Calculated properties

[r2SCAN with independent particles and HSE06's gap, at long wavelengths] orthorhombic K2SnO3 (space group Pnma, no. 62), gap: HSE06, wavelength: 589, thickness: 500: long-wave refractive index by independent particles = 1.71, long-wave birefringence by independent particles = 0.034
[r2SCAN with independent particles and HSE06's gap, at long wavelengths] RbSbS2 (space group C2/c), gap: HSE06, wavelength: 589, thickness: 500: long-wave refractive index by independent particles = 2.26, long-wave birefringence by independent particles = 0.558